[HSE06+D3] cinnabar (HgS) (P3221), P = 1 GPa: change in volume = -5.737 %
[PET-OMAD-S (machine-learned potential)] Ga1 In1 S3 (P61), biaxially strained by -1% in the (0001) plane: energy relative to the unstrained cell = 0.846 meV/atom, mean in-plane stress, positive in tension = -0.602 GPa
[r2SCAN] Au1 Cu1 Mn4 Pt2 (C222): density of states within about 0.2 eV of the Fermi level = 0.358 states/eV per atom, largest spin moment on one atom = 4.098 μB
[PET-MAD-S 1.6 (machine-learned potential)] C13 P2 (R-3m): lowest optical phonon at the zone centre (negative if imaginary) = 333.0 cm⁻¹
[PBEsol] Ir3Co (I4/mmm): volume = 13.2 Å³ per atom
[rev-vdW-DF2] Al2 Rh2 Sn1 (P-3m1), lattice parameters set to Rh2In2Sn values: density of states within about 0.2 eV of the Fermi level = 0.510 states/eV per atom
[HSE06] F6 Ti1 Y1 (Fm-3m), biaxially strained by -0.5% in the (110) plane: largest spin moment on one atom = 0.905 μB
[EV93] F6 Mo1 (P-31m): calculated band gap = 4.07 eV
[LDA] ZrS3 (Cmcm), at 4.5 GPa: mean electron effective mass = 0.71 electron masses
[PBEsol] Ag1 Sb1 Se2 (R-3m): mean Fermi velocity = 4.849 10⁵ m/s
[PBEsol] Ba2 Bi1 K1 O5 (Immm): elastic Debye temperature = 262.2 K
[PBEsol] ordered Sn0.5Si0.5O2 (Cc): volume = 16.6 Å³ per atom
[SevenNet-l3i5 (machine-learned potential)] SrCuF4 (I41/a): formation energy = -2.72 eV per atom
[PET-OMAD-S (machine-learned potential)] Li4Zn3 (R-3m), started as C2/m: shear modulus (Hill average) = 21.74 GPa, Young's modulus (Hill average) = 55.07 GPa, energy relative to the I4/mmm structure = -56.59 meV/atom, Poisson's ratio (Hill average) = 0.266, longitudinal speed of sound in a polycrystal = 4.287 km/s, transverse speed of sound in a polycrystal = 2.419 km/s
[r2SCAN] Cd2HgSe2Te (P3m1): onset of strong absorption (10 per μm) = 1.968 eV, reflectance at 589 nm = 27.58 %, refractive index at 589 nm = 3.103, extinction coefficient at 589 nm = 0.551, refractive index at 193 nm = 1.789, extinction coefficient at 193 nm = 1.603
[BEEF-vdW] α-tetrathiafulvalene (C6H4S4), biaxially strained by +1.5% in the (001) plane: calculated band gap = 1.44 eV